Calculated properties

Compound & Space group & System & Method & Result \\
\hline
TaNb2V2N5 & P3m1 & - & optB88-vdW & DOS within ~0.2 eV of EF 0.146 states/eV per atom \\
SrCo2Ge2 & I4/mmm & - & PBEsol+SOC & DOS within ~0.2 eV of EF 0.498 states/eV per atom \\
YLaAl2Si2 & P-3m1 & in the CaLaAl2Si2 lattice & HSE & DOS within ~0.2 eV of EF 0.214 states/eV per atom \\
Ti2TaSn & Cmcm & - & AM05 & DOS within ~0.2 eV of EF 0.869 states/eV per atom \\
SrGa2Ge2 & P-3m1 & - & r²SCAN & DOS within ~0.2 eV of EF 0.150 states/eV per atom; orientationally averaged unscreened plasma frequency 2.446 eV; intraband plasma frequency ωp (E ∥ ab) 2.694 eV; Drude ħω_p (c-axis component) 1.854 eV; product of resistivity and electron mean free path, averaged over directions 53.51 10⁻¹⁶ Ω m²; ρλ perpendicular to the c-axis 46.12 10⁻¹⁶ Ω m² \\
PdCuIn2 & P4/mmm & - & vdW-DF-cx & DOS within ~0.2 eV of EF 0.286 states/eV per atom; mean carrier speed at the Fermi energy 9.602 10⁵ m/s \\
Hf2Al & I4/mcm & in the Hf2Si lattice & OFR2 & DOS within ~0.2 eV of EF 0.943 states/eV per atom \\
TaPd & P4/nmm & - & r²SCAN & DOS within ~0.2 eV of EF 0.502 states/eV per atom; mean carrier speed at the Fermi energy 4.784 10⁵ m/s; orientationally averaged unscreened plasma frequency 4.940 eV; intraband plasma frequency ωp (E ∥ ab) 5.448 eV; Drude ħω_p (c-axis component) 3.724 eV; product of resistivity and electron mean free path, averaged over directions 12.11 10⁻¹⁶ Ω m² \\
Rh2In2Sn & P-3m1 & - & r²SCAN & DOS within ~0.2 eV of EF 0.410 states/eV per atom; orientationally averaged unscreened plasma frequency 5.371 eV; intraband plasma frequency ωp (E ∥ ab) 5.775 eV; Drude ħω_p (c-axis component) 4.453 eV; product of resistivity and electron mean free path, averaged over directions 12.53 10⁻¹⁶ Ω m²; ρλ perpendicular to the c-axis 10.91 10⁻¹⁶ Ω m² \\
Rh2ZnSi & P4/mmm & - & WC & DOS within ~0.2 eV of EF 0.363 states/eV per atom; mean carrier speed at the Fermi energy 5.173 10⁵ m/s \\
rutile WO2 & P42/mnm & - & r²SCAN & DOS within ~0.2 eV of EF 0.244 states/eV per atom; orientationally averaged unscreened plasma frequency 4.028 eV; intraband plasma frequency ωp (E ∥ ab) 3.212 eV; Drude ħω_p (c-axis component) 5.296 eV; product of resistivity and electron mean free path, averaged over directions 17.87 10⁻¹⁶ Ω m²; ρλ perpendicular to the c-axis 21.08 10⁻¹⁶ Ω m² \\
NbW3 & Immm & - & LAK & DOS within ~0.2 eV of EF 0.341 states/eV per atom; mean carrier speed at the Fermi energy 8.150 10⁵ m/s \\
YScCdAg & F-43m & - & rSCAN & DOS within ~0.2 eV of EF 0.765 states/eV per atom; mean carrier speed at the Fermi energy 4.313 10⁵ m/s \\
Ti4IrAu & P4/mmm & - & WC & DOS within ~0.2 eV of EF 0.500 states/eV per atom \\
Z phase (NbCrN) & - & uniaxially strained by +2% along [001] & HISS & DOS within ~0.2 eV of EF 0.276 states/eV per atom; E(ε) − E(0) 6.377 meV atom⁻¹; longitudinal stress in uniaxial tension (+) or compression (−) 8.925 GPa \\
Sc4Zr2Bi2ON & I4/mmm & - & DFT-LDA & DOS within ~0.2 eV of EF 0.848 states/eV per atom \\